Calculated properties

[r2SCAN] LaBeSi2 in P-3m1, #164: magnetization M = 0.00 μB per atom
[r2SCAN] FeVS3 in R3c, #161: ΔHf = -0.82 eV per atom
[r2SCAN+rVV10] WMoO5 in P21: ΔHf = -2.24 eV per atom
[r2SCAN+rVV10] Ba4CuN3 in P2/m, #10: magnetization M = 0.01 μB per atom
[PBEsol+DMFT at 600 K with a fixed double counting] Mg2NiTi5N8 in R-3m, #166: DMFT magnetic-ion character of the band-edge states (lesser of the two edge values, 0 if there is no gap or a broad band defines it) = 0.00 %
[r2SCAN+rVV10] Hg2Sn in Fm-3m, #225: ΔHf = 0.12 eV per atom
[PBEsol] rock-salt ThC in Fm-3m: magnetization M = 0.00 μB per atom
[r2SCAN+rVV10] Ni2Zr(CN2)N2 in C2/m, #12 (remark: the magnetic order is undecided): magnetization M = 0.00 μB per atom
[r2SCAN+U+rVV10] Ta2VO7 in C2/c, #15: volume per atom = 11.1 Å3/atom
[r2SCAN] NbInSn in Fdd2, #43: crystal density = 8.69 g/cc, energy above the lowest-energy combination of other phases = 89 meV/atom, E_coh = 4.08 eV per atom, N(EF) = 0.37 per eV per atom
[derived from r2SCAN and from AFQMC on cohesion (with the RPA's size correction)] Li5BO4 in Pmmn, #59: volumetric cohesive energy from auxiliary-field quantum Monte Carlo = 0.607 eV/Å³
[r2SCAN+rVV10] Ge3As2Se3 in C2, #5: magnetization M = 0.00 μB per atom
[r2SCAN] Au3GaO4 in P-1: shear modulus μ = 41 GPa, modulus of elasticity in tension = 112 GPa
[a learned potential, on a structure that the potential relaxed and DFT didn't] LaNbSe4 in C2/m, #12: volume after relaxation with a machine-learning interatomic potential instead of DFT = 25.80 Å3/atom, energy of formation ΔEf from a machine-learned interatomic potential at the geometry optimized with that potential rather than DFT = -1.298 eV per atom, ML-potential decomposition energy (negative if stable, structure relaxed by the potential and not by DFT) = 204 meV/atom
[r2SCAN] Mn3Pt in P-4m2: noncollinear stabilization energy relative to the most stable collinear configuration = 2.9 meV per magnetic atom, non-collinear energy gain ΔE at fixed cell and atomic positions = 5.0 meV per magnetic atom, energy lowering from the most stable planar or collinear to a non-coplanar spin structure = 0.0 meV per magnetic atom, energy gain ΔE of the lowest spin order identified, collinear or noncollinear, vs. the candidate's own order = 33.3 meV per magnetic atom, angle between moments on the nearest non-collinearly aligned neighbours = 135 deg, resultant moment per magnetic site with spin orientations relaxed = 0.00 μB
[r2SCAN+U] Mn4O7 in P-1, #2: crystal density = 4.94 g/cc, energy above the lowest-energy combination of other phases = 20 meV/atom
[r2SCAN+rVV10] LaThN in P4/nmm: crystal density = 9.14 g/cc, E_coh = 6.25 eV per atom
[r2SCAN+rVV10] CuCd4O(OH)3Cl4 in P3m1, #156: magnetization M = 0.00 μB per atom
[r2SCAN] Li4NbO5 in P-1, #2: crystal density = 3.58 g/cc, energy above the lowest-energy combination of other phases = 97 meV/atom, E_coh = 5.01 eV per atom
[r2SCAN] Pd9Pb in Cmmm, #65: crystal density = 12.34 g/cc, energy above the lowest-energy combination of other phases = 18 meV/atom, E_coh = 4.08 eV per atom, N(EF) = 1.09 per eV per atom
[r2SCAN+rVV10] RhSiSb in P21/c: magnetization M = 0.00 μB per atom
[r2SCAN] Sc2MoN in P21/m, #11: ΔHf = -0.85 eV per atom
[r2SCAN+U] MgW2O6 in C2/c, #15: calculated energy gap = 0.12 eV
[r2SCAN] Ga2V4S7 (001) surface in C2/m, #12: γ_surf = 0.03 J/m²